DFT results

[DFT-HSE06] 4H-SiC, C-site Se, 4H polytype, hexagonal (h) C site, neutral (remark: from a small supercell, whose images affect the defect strongly): Se–Si interatomic distance (3 closest Si neighbours) = 2.23 Å, longitudinal force constant ΦL(Se–Si) for the 3 Si atoms nearest to Se = 11.8 eV/Å², Se–Si distance (4th nearest Si atom) = 2.43 Å, k_stretch(Se–Si) for the 4th nearest Si = 3.8 eV/Å²